Simulation summary

LiC(1 0 0) [#71], 10.9 Å thick | HSE06@PBE | theoretical minimum vertical band gap 4.700 eV